Computed values

## Rb5AlO4 (space group Pnma)
DFT-r2SCAN results
bulk modulus: 30 GPa

## MgZn4InAlO8 (space group Pm)
DFT-r2SCAN results
bulk modulus: 160 GPa

## Tl2HgInO4 (space group P4/mmm)
DFT-r2SCAN results
bulk modulus: 116 GPa

## GeNS (space group No. 60)
DFT-r2SCAN results
bulk modulus: 66 GPa

## KAu2Tl (space group No. 51)
DFT-r2SCAN results
bulk modulus: 26 GPa

## CoNi2Sb3 (space group No. 167)
DFT (LDA) results
bulk modulus: 149 GPa

## RhAsS (space group No. 198)
r2SCAN+rVV10 results
bulk modulus: 161 GPa

## IrTe3 (space group Pnnm)
r2SCAN+rVV10 results
bulk modulus: 77 GPa

## ThB2N (space group R-3m)
DFT-PBEsol results
bulk modulus: 203 GPa

## half-Heusler LiInSi
r2SCAN+rVV10 results
bulk modulus: 55 GPa

## MgScZr2N4 (space group No. 123)
DFT-r2SCAN results
bulk modulus: 232 GPa

## Si7As5 (space group No. 10)
DFT-r2SCAN results
bulk modulus: 31 GPa